Simulation summary

DFT (PBE) gives PbBi$_{5}$ (space group P$\bar{6}$2m) (at a pressure of 1.5 GPa) (remark: doubtful) a D(E) averaged from about 0.2 eV below to about 0.2 eV above E$_{F}$ of 0.547 states/eV per atom.
PBEsol+U gives La$_{2}$ScFeO$_{6}$ (space group R$\bar{3}$) (at a pressure of 20 GPa) a net spin moment of 0.50 μB/atom.